Simulation summary

compound	symmetry	case	theory	remark	result
tetragonal SrBiSe2F	P4/nmm	-	r²SCAN+rVV10	-	layer height h from lowest to highest nucleus 11.52 Å; layer strain upon isolation from the bulk -0.4 %; layer-to-layer distance in the crystal 14.50 Å; minimum interatomic separation between neighbouring layers 3.44 Å
monoclinic Lu(SeO3)F	P21/m	Cl_O center, on the 2e position, fractional coordinates 0.08, 0.25, 0.47	DFT-HSE06	-	(+1/0) donor level above the valence band 2.34 eV; (+1/0) donor level below the conduction band 3.08 eV; (0/−1) acceptor level above the valence band 3.29 eV; (0/−1) acceptor level below the conduction band 2.12 eV
monoclinic magnesium metavanadate (MgV2O6)	C2/c	(100) facet, O-terminated, with O, V and O beneath	DFT-r2SCAN	-	Δz of surface O (positive away from the slab center) 0.06 Å
monoclinic IGZO (InGaZnO4)	P2/m	F_i–N_O center, chemically ordered alloy	DFT-HSE06	N_O–F_i(+2) can rearrange into a lower defect; N_O–F_i can rearrange into a lower defect; shallow levels aren't counted	upper limit of the stable charge-state range 2 e
m-hafnium oxide	-	S_O–Mg_Hf center	PBE0	Mg_Hf–S_O(+4) may not be converged	complex binding energy ((Mg_Hf-S_O)^{+4} formed from Mg_Hf^{0} + S_O^{+4}, > 0 is attractive) 4.26 eV
cubic tungsten mononitride (WN)	Pm-3m	(110) facet, terminated by a half-occupied layer of W2N2, with WN beneath	DFT-r2SCAN	-	specific surface energy 2.46 J m-2
Zr2FePdBi2	I-42d	(101) surface, ending in half a plane of ZrBi over Pd	DFT-r2SCAN	-	depth of empty surface states below the conduction band minimum 0.49 eV; isotropic surface stress f (tensile positive) 1.1 N/m
Cd2SnSiP4	I-4	Sn vacancy	r²SCAN with HSE06 band edges	further charges may be stable	(+2/+1) double donor level above the valence band 0.73 eV; (+2/+1) double donor level below the conduction band 1.22 eV; (+1/0) donor level above the valence band 0.78 eV; (+1/0) donor level below the conduction band 1.18 eV; (0/−3) transition level above the valence band 1.64 eV; (0/−3) transition level below the conduction band 0.32 eV